First-principles data

Formula & System & Method & Remark & Isotropic hyperfine constant A$_{iso}$ of ¹¹⁵In [MHz] & Principal value of A(¹¹⁵In) with the smallest magnitude [MHz] & ¹¹⁵In hyperfine interaction along the principal axis of second-strongest coupling [MHz] & Principal ¹¹⁵In hyperfine coupling constant of greatest magnitude [MHz] \\
\hline
amorphous InGaZnO$_{4}$ (a-InGaZnO$_{4}$) & In atom (neighbours O at 2.04, 2.13, 2.13, 2.16, 2.28 and 2.65 Å; nearest metal Ga at 2.93 Å; 6.49 Å from the defect) at an O vacancy holding one H (charge 0; as H on metal; the missing O was bonded to 3 In and 1 Zn; nearest metals Zn at 1.8 Å, In at 2.2 Å, In at 2.4 Å, In at 2.6 Å and Zn at 3.0 Å) & LAK on r²SCAN geometries & not checked against measurements; a learned potential made the glass; it may ionize in a larger cell; the isotropic part lacks core polarization; this form is never the stable one in HSE06 & 59.8 & 58.4 & 58.7 & 62.5 \\